| compound | case | theory | remark | quadrupole coupling C_Q of ¹⁷O [MHz] | field-gradient asymmetry η |
|---|---|---|---|---|---|
| a-InGaZnO4 (cooling rate 270 K/ps) | O atom (bonded to 2 In and 1 Ga at 1.87 to 2.24 Å), sample 2, generated by quenching, no defect introduced | DFT (r2SCAN) | such values missed their lab check; a learned potential made the glass | 4.29 | 0.58 |